First-principles data

Formula  Case  Functional  Remark  Result
amorphous In-Ga-Zn oxide (In:Ga:Zn = 1:1:2)  O atom (bonded to 2 In and 2 Zn; 3.24 Å from the defect) at an O vacancy (charge 0; the missing O was bonded to 1 In and 2 Zn; nearest metals Zn at 1.6 Å, Zn at 1.6 Å, In at 2.1 Å, Zn at 2.8 Å and In at 3.0 Å)  LAK on r2SCAN geometries  such values missed their lab check; a learned potential made the glass  ¹⁷O C_Q -2.07 MHz
amorphous 2:1:1 indium-gallium-zinc oxide  O atom (bonded to 3 In and 1 Zn; 3.41 Å from the defect) at an O vacancy (charge 0; the missing O was bonded to 2 In, 1 Ga and 1 Zn; nearest metals Ga at 2.2 Å, Zn at 2.2 Å, In at 2.3 Å, In at 2.6 Å and In at 3.0 Å)  HSE06 on r2SCAN geometries  such values missed their lab check; a learned potential made the glass; includes a lasting rearrangement of the glass  ¹⁷O C_Q 1.72 MHz
amorphous 3:2:1 indium-gallium-zinc oxide  O atom (bonded to 2 In, 1 Ga and 1 Zn; 2.79 Å from the defect) at interstitial H (charge -1; as H on metal; nearest metals Zn at 1.8 Å, In at 1.8 Å, In at 2.7 Å, Zn at 3.3 Å and Zn at 3.3 Å)  HSE06 on r2SCAN geometries  such values missed their lab check; a learned potential made the glass; usually not the lowest form at this charge  ¹⁷O C_Q 1.56 MHz
a-In-Zn-O (cation ratio In:Zn = 5:1)  O atom (bonded to 4 In at 2.10 to 2.40 Å), quenched structure 3, no defects  HSE06 on r2SCAN geometries  such values missed their lab check; a learned potential made the glass  ¹⁷O C_Q -2.47 MHz
amorphous 2:3:1 indium-gallium-zinc oxide  O atom (bonded to 2 In and 1 Ga; 2.21 Å from the defect) at an O vacancy (charge +2; the missing O was bonded to 1 In and 2 Ga; nearest metals Ga at 2.3 Å, Ga at 2.4 Å, In at 2.6 Å, Zn at 2.8 Å and Ga at 3.1 Å)  r²SCAN  such values missed their lab check; a learned potential made the glass; includes a lasting rearrangement of the glass  ¹⁷O C_Q 4.52 MHz; EFG asymmetry parameter η 0.77
amorphous Ga-Zn oxide (Ga:Zn = 2:1)  O atom (bonded to 2 Ga and 1 Zn; 3.71 Å from the defect) at interstitial H (charge +1; as a hydroxyl; nearest metals Ga at 2.4 Å, Zn at 2.5 Å, Zn at 2.6 Å, Ga at 2.8 Å and Ga at 3.1 Å)  LAK on r2SCAN geometries  such values missed their lab check; a learned potential made the glass  ¹⁷O C_Q 5.05 MHz
amorphous 1:2:1 indium-gallium-zinc oxide  O atom (neighbours Ga at 1.85 Å (which has 4 O), Ga at 1.86 Å (5 O), Zn at 2.08 Å (4 O); 3.37 Å from the defect) at an O vacancy with one H 3.9 Å away (charge -1; as H on metal; the missing O was bonded to 1 In and 2 Ga; the metals nearest to the vacant site are In at 1.4 Å, Ga at 1.7 Å, Zn at 2.2 Å, Ga at 2.8 Å and Zn at 3.6 Å)  LAK on r2SCAN geometries  such values missed their lab check; a learned potential made the glass; metals trap two of the electrons, and in HSE06 such forms are almost never as stable as charge +1  ¹⁷O C_Q 4.16 MHz; EFG asymmetry parameter η 0.61
amorphous In-Ga-Zn oxide (In:Ga:Zn = 1:3:6)  O atom (bonded to 1 In and 2 Ga at 1.82 to 2.12 Å), defect-free, quenched sample 6  r²SCAN  such values missed their lab check; a learned potential made the glass  ¹⁷O C_Q 4.89 MHz; EFG asymmetry parameter η 0.46